First-principles data

a-InGaZnO4 (cooling rate 270 K/ps), O atom (bonded to 2 In, 1 Ga and 1 Zn; 2.59 Å from the defect) at an O vacancy holding one H (charge +1; as H on metal; the missing O was bonded to 2 In and 2 Zn; nearest metals Zn at 1.8 Å, Zn at 1.8 Å, In at 2.6 Å, In at 2.7 Å and Ga at 2.8 Å)
functional: HSE06 on r2SCAN geometries
remark: such values missed their lab check; a learned potential made the glass
electric quadrupole coupling constant C_Q of the O-17 nucleus: 3.16 MHz

gaseous MnO3Cl, name: chlorotrioxomanganese
functional: ωB97X-D3(BJ)
ZPVE: 0.338 eV
lowest harmonic wavenumber ν̃_min: 234 cm-1
maximum harmonic vibrational wavenumber: 1122 cm-1

electron-impact cracking of CH2I gas to CH2⁺ + I + 2e⁻
functional: CCSD(T)//ωB97X-D3(BJ)
remark: not checked against measurements
0 K thermochemical threshold energy: 13.08 eV

OH-covered amorphous SiO2 (4.1 nm⁻²), etch step (*O)2SiF2 + HF(g) → (*O)SiF3 + *OH (HF breaking the Si-O back bond; once the site has reacted with 1 HF), initial bond lengths at one Si site: Si–F 1.57 and 1.58 Å, Si–O 1.59 and 1.61 Å, cell area 1.45 nm²
functional: r2SCAN+rVV10
remark: one patch of a glass that a learned potential made; one site of one small amorphous model; the surface is metastable, as it has a lower form
bond length of the newly formed Si–F bond in the product state: 1.57 Å
bond length of the newly formed O–H bond in the product state: 0.97 Å